First-principles data

We ran PBEsol+DMFT on NaBa3RuO6 (R-3c) (remark: not the ground state) and found that its largest lasting moment of a d shell in the paramagnet is 2.378 μB and its largest instantaneous moment of a d shell is 2.695 μB. When neutral As on the P site (site 3 of 5) in ordered Ta$_{0.125}$Nb$_{0.875}$As$_{0.125}$P$_{0.875}$ (P2) (relative to the pure elements, supercell of 32 atoms) is calculated with PET-OMat-S (machine-learned potential), the defect formation energy is 0.75 eV. When the LaYAgCu(110) surface (F$\bar{4}$3m) (slab thickness = 10.2 Å) is calculated with PBEsol, the surface energy is 0.94 J/m2. We ran N12 on AuAlTe$_{2}$ (I$\bar{4}$2d) and found that its shear modulus (Hill average) is 20.83 GPa, its Young's modulus (Hill average) is 55.36 GPa, its elastic constant C11 is 72.45 GPa, its elastic constant C12 is 44.84 GPa, its elastic constant C13 is 45.51 GPa and its elastic constant C33 is 69.64 GPa. We ran r²SCAN on YRh$_{2}$PdGa$_{4}$ (R$\bar{3}$m) and found that its energy of formation is -0.71 eV/atom. When CoAuCu$_{4}$Sn$_{6}$ (C2/m) is calculated with r²SCAN, the density of states within about 0.4 eV of the Fermi level is 0.380 states/eV per atom. When Al-site Pb (site 2 of 2) in ordered AlP$_{0.5}$Sb$_{0.5}$ (Pmc2$_{1}$) (on 1 of 16 sublattice sites) is calculated with PBEsol, the substitution energy is 1.46 eV. When neutral Al on the Mn site in Mn$_{2}$AgAl$_{3}$ (P4/mmm) (relative to the pure elements, supercell of 24 atoms) is calculated with r²SCAN, the defect formation energy is 0.68 eV. We ran HSE06 on Ru substituting for Cu in L12 AuCu3 (Pm-3m) (1 in 24) (remark: doubtful: it includes the strain energy of another functional's geometry) and found that its substitution energy is 1.59 eV. When Sr$_{3}$Cu$_{2}$Ge$_{3}$ (Cmcm) is calculated with HSE12s, the density of states within about 0.4 eV of the Fermi level is 0.413 states/eV per atom. When neutral Pd on the Ru site in Zr$_{4}$RuPd (P4/mmm) (cell size N$_{atoms}$ = 24) is calculated with HSE03, the density of states within about 0.4 eV of the Fermi level is 0.645 states/eV per atom. We ran HSE06+D3 on a sheet of Pt2S3Se (C2/m) (2 layers) and found that its ionization energy is 6.26 eV.